First-principles data

r2SCAN meta-GGA predicts that an O atom (bonded to 3 In; 3.89 Å from the defect) at interstitial H (charge -1; as H on metal; nearest metals In at 1.8 Å, In at 1.9 Å, In at 2.9 Å, In at 3.2 Å and In at 3.3 Å) in amorphous ternary oxide containing indium and gallium in a mole ratio of 3 to 1 (remark: such values missed their lab check; a learned potential made the glass; usually not the lowest form at this charge) has a quadrupole coupling C_Q of ¹⁷O of 4.86 MHz and a field-gradient asymmetry η of 0.66.